When monoclinic Re₃Ti₃Si₂B (Pm, No. 6) is calculated with r²SCAN, the net spin moment is 0.0 μB/atom.
We ran r2SCAN+rVV10 on trigonal Zr₃Ni₅Te₆ (P3, No. 143) and found that its calculated smallest direct band-gap energy Eg,dir is 0.29 eV.
We ran r²SCAN on CoNi3Ge3Sb (Pm) and found that its net spin moment is 0.0 μB/atom.
When monoclinic Pb₂OI₂ (P2₁/m, No. 11) is calculated with r2SCAN+rVV10, the net spin moment is 0.0 μB/atom.
We ran r²SCAN on tetragonal Na₂K₅O₂F₃ (I4/mmm, No. 139) and found that its calculated smallest direct band-gap energy Eg,dir is 2.41 eV.
We ran r²SCAN on monoclinic Pt₂Ir₃Ni₄Ta₃ (C2/m, No. 12) and found that its mean atomic volume is 14 Å3/atom.
We ran r²SCAN on hexagonal Ru₃ScB₂ (P6/mmm, No. 191) and found that its mean atomic volume is 13 Å3/atom.
We ran HSE06 on orthorhombic ScLaS₃ (Pnma, No. 62) and found that its calculated smallest direct band-gap energy Eg,dir is 2.78 eV.
We ran r²SCAN on monoclinic Fe₂Li₄K₃S₆ (C2/m, No. 12) and found that its net spin moment is 0.0 μB/atom.
When La4Cu2O4Se3 (I4/mmm) is calculated with r2SCAN+rVV10, the mass per unit volume is 6.67 g/cc, the energy relative to the most stable decomposition products is 0 meV per atom and the crystal binding energy relative to isolated atoms is 6.14 eV/atom.
We ran DD-r2SCANH on orthorhombic Mg₂SiO₄ (Imma, No. 74) and found that its calculated band-gap energy is 8.0 eV. Experimentally, Mg2SiO4 (forsterite, Pnma) has a band gap of 8.8 eV.
We ran r²SCAN on GdZnBr5 (P4/n) and found that its mass per unit volume is 4.59 g/cc, its energy relative to the most stable decomposition products is 44 meV per atom and its crystal binding energy relative to isolated atoms is 3.35 eV/atom.
We ran r2SCAN+U on orthorhombic V₂NaO₃ (Cmc2₁, No. 36) and found that its maximum local magnetic moment is 1.81 μB, its volume magnetization μ0M is 0.00 T, its unsigned degree of spin polarisation at EF is 0.0 % and its magnetic energy difference ΔE = E_other − EFM (lowest-energy other order) is -118 meV per magnetic atom.
When Rb2NiP2 (Immm) is calculated with r²SCAN, the mean atomic volume is 27 Å3/atom.
We ran r²SCAN on FeCrO4 (I-4) and found that its net spin moment is 0.7 μB/atom.
When rhombohedral LiPF₆ (R-3, No. 148) is calculated with r2SCAN0, the mean atomic volume is 11 Å3/atom.
When monoclinic FeLiF₃ (Cc, No. 9) is calculated with r2SCAN+U, the E_f is -2.8 eV/atom.
When orthorhombic BeIrWB₃ (Pmc2₁, No. 26) is calculated with r²SCAN, the E_f is -0.2 eV/atom.
When rhombohedral Au₃BiS₃ (R3c, No. 161) is calculated with HSE06, the calculated band-gap energy is 1.6 eV.
When orthorhombic PtSeS (P2₁2₁2₁, No. 19) is calculated with r2SCAN+D4, the calculated band-gap energy is 1.2 eV.
When LiZnPO4 (Pna21) is calculated with DD-r2SCANH with spin-orbit coupling, the Eg^dir − Eg (DD-r2SCANH) is 0.00 eV.
When orthorhombic SnCa₂O₄ (Pbam, No. 55) is calculated with r²SCAN, the net spin moment is 0.0 μB/atom.
When tetragonal Ru₂MgP₂ (I4/mmm, No. 139) is calculated with r²SCAN, the E_f is -0.7 eV/atom.
When tetragonal SnMn₂BaSb (P4/nmm, No. 129) is calculated with r²SCAN, the net spin moment is 0.0 μB/atom.
We ran r2SCAN linear response, mean field on rhombohedral Fe₄Ac₃LaO₁₂ (R32, No. 155) and found that its mean-field Néel temperature T_N from linear-response theory is 954 K.
We ran PBEsol+DMFT at 600 K, paramagnetic on orthorhombic RuAuBaO₅ (Imma, No. 74) (double counting: following, kelvin: 600) and found that its gap in the paramagnetic DMFT spectral function is 0.0 eV, its largest persistent on-site moment along one axis in the paramagnetic DMFT solution is 2.2 μB and its largest instantaneous local magnetic moment along one axis from DMFT is 2.58 μB.
We ran AFQMC on cohesion (with the RPA's size correction) on orthorhombic KRbS (Pnma, No. 62) and found that its atomisation energy per atom calculated with AFQMC is 2.79 eV/atom and its correlation fraction of the cohesive energy (E_coh^corr/E_coh) is 37 %.
We ran r²SCAN on orthorhombic YCa₂LiO₄ (Fmmm, No. 69) and found that its mass per unit volume is 3.78 g/cc and its crystal binding energy relative to isolated atoms is 5.80 eV/atom.
We ran r²SCAN on trigonal ZrLi₂N₂ (P-3m1, No. 164) and found that its mass per unit volume is 4.37 g/cc, its energy relative to the most stable decomposition products is -114 meV per atom and its crystal binding energy relative to isolated atoms is 5.00 eV/atom.
When orthorhombic Eu₂IBrF₂ (Pmma, No. 51) is calculated with r2SCAN+rVV10, the E_f is -3.2 eV/atom.
We ran r²SCAN on orthorhombic RhSr₂O₄ (Cmce, No. 64) and found that its mass per unit volume is 5.93 g/cc, its energy relative to the most stable decomposition products is -18 meV per atom, its crystal binding energy relative to isolated atoms is 5.13 eV/atom and its total DOS at the Fermi energy is 0.37 per eV per atom.
When hexagonal Bi₂PbCd (P-6m2, No. 187) is calculated with PBEsol, the calculated band-gap energy is 0.0 eV.